Simulation summary

Crystal	Case	Functional	Remark	Reaction energy relative to isolated adsorbed species, without coadsorbate interactions [eV]
reaction Ru(hfac)* → Ru(CF3C(O)CC(CF3)O)* + H* on Ru(0001)	hfac: hexafluoroacetylacetonate	rev-vdW-DF2	this method puts whole depositions too far uphill	-0.23